{"formula": "indium scandium oxide (InScO3)", "sg": "P3m1, trigonal", "xc": "SevenNet-0 (machine-learned potential)", "remark": "without LO-TO splitting", "highest zone-center phonon frequency [cm⁻¹]": 552}
{"formula": "Al4PAs3", "sg": "P-43m", "xc": "GFN1-xTB (tight binding)", "remark": "without LO-TO splitting", "highest zone-center phonon frequency [cm⁻¹]": 387}
{"formula": "CoNi2Ge6", "sg": "I4/mmm", "xc": "SevenNet-0 (machine-learned potential)", "remark": "without LO-TO splitting", "highest zone-center phonon frequency [cm⁻¹]": 215}
{"formula": "W2CSi", "sg": "R-3m", "xc": "PET-OMat-S (machine-learned potential)", "remark": "without LO-TO splitting", "highest zone-center phonon frequency [cm⁻¹]": 643}